{"compound": "C vacancy near the SiO2/SiC (4H) interface on the polar faces, structure model 3", "system": "4H-SiC(000-1) C face against SiO2, interface 2, 5.8 Å into the 4H-SiC, 4 Si nearest neighbours", "method": "DFT-HSE06", "remark": "one site in one model; this method missed its lab check", "Franck–Condon level for +1 → 0 above the valence band top of 4H-SiC [eV]": 2.23, "structural relaxation energy after vertical charging, q = +1 to q = 0 [eV]": 0.66, "Franck–Condon level for 0 → +1 above the valence band top of 4H-SiC [eV]": 0.86, "structural relaxation energy after vertical charging, q = 0 to q = +1 [eV]": 0.71, "mass-weighted structural difference between the equilibrium geometries in charge states +1 and 0 [amu^½ Å]": 2.2}